Simulation summary

We ran ωB97X-D3(BJ) on gaseous V(NtBu)F3⁺ (doublet, cation of: (tert-butylimido)trifluorovanadium) (remark: the ion is at best metastable) and found that its distance between V and N is 1.790 angstrom, its shortest center-to-ligand V-F distance is 1.681 angstrom, its maximum V–F distance (central atom to ligand) is 1.704 angstrom, its F-V-F bond angle (min.) is 108 deg, its maximum F-V-F angle is 123 deg and its smallest angle between V–F and V–N bonds at the same V atom is 104 deg.

When the transition state of the gas-phase protolysis V(N(CH3)2)4 + CH3OH → V(N(CH3)2)3(CH3O) + HN(CH3)2 (doublet-state reaction) is calculated with ωB97X-D3(BJ), the breaking V–N bond length is 2.04 angstrom, the MBO of the breaking V–N bond is 0.73, the breaking H–O bond length is 1.12 angstrom, the MBO of the breaking H–O bond is 0.58, the distance between the V and O atoms of the bond being made is 2.22 angstrom and the forming-bond V-O Mayer BO is 0.40.